Calculated properties

r2SCAN+rVV10 run on C15H18N2O2S (space group P-1) finished: volume = 9.4 Å³ per atom
r2SCAN run on ZnRhPuO6 (space group P-31c) finished: energy above hull = 107 meV/atom, cohesive energy = 4.79 eV/atom, density = 8.13 g/cm³, formation energy with spin-orbit coupling = -1.837 eV/atom
r2SCAN run on Mn7AuN2 (space group P4/mmm) finished: colour CIELAB (L*) = 73, colour CIELAB (a*) = 1, colour CIELAB (b*) = 1, colour CIELAB (C*) = 1
r2SCAN run on Zn2PN3 (space group Cmc21) finished: bulk modulus = 195 GPa
r2SCAN + SOC run on GaO12P2STa (space group Cc) finished: r2SCAN gap with the coupling = 3.95 eV
r2SCAN run on CrHf2Mg3N6 (space group C2/m) finished: mean Bader basin volume (Mg) = 4.8 Å³, mean Bader basin volume (Cr) = 7.9 Å³, mean Bader basin volume (Hf) = 10.0 Å³, mean Bader basin volume (N) = 14.2 Å³
r2SCAN run on CoFeMnTa (space group F-43m) (remark: metallic, and in good metals electrons carry most of the heat) finished: bulk over shear modulus = 2.36, longitudinal sound speed = 5.36 km/s, transverse sound speed = 2.79 km/s, mean sound speed = 3.12 km/s, Debye temperature = 396 K, minimum lattice thermal conductivity = 1.1 W/(m K)
r2SCAN run on Al2MgO4 (space group Cm) finished: electrons per atom (filled shells, Al 3p) = 0.7, band centre from the valence band top (filled shells, Al 3p) = -3.75 eV, electrons per atom (filled shells, O 2p) = 5.3, band centre from the valence band top (filled shells, O 2p) = -2.53 eV
r2SCAN+U run on AgNiNpO6 (space group P-31c) finished: site moments (Ag) = -0.55 μB, site moments (Ni) = 1.41 μB, site moments (Np) = 0.03 μB, site moments (O) = -0.14 μB
r2SCAN run on Mg5Rh6Al (space group Immm) finished: mean Bader basin volume (Mg) = 5.1 Å³, mean Bader basin volume (Rh) = 23.6 Å³, mean Bader basin volume (Al) = 6.1 Å³
r2SCAN run on Sr2RhPt3In4 (space group P-4m2) finished: colour CIELAB (L*) = 83, colour CIELAB (a*) = -1, colour CIELAB (b*) = 9, colour CIELAB (C*) = 9
r2SCAN+rVV10 run on C4H6N11NaO2 (space group C2/c) finished: mean Bader charge (Na) = 0.91 e, mean Bader charge (C) = 1.30 e, mean Bader charge (O) = -1.26 e, mean Bader charge (N) = -0.59 e, mean Bader charge (H) = 0.48 e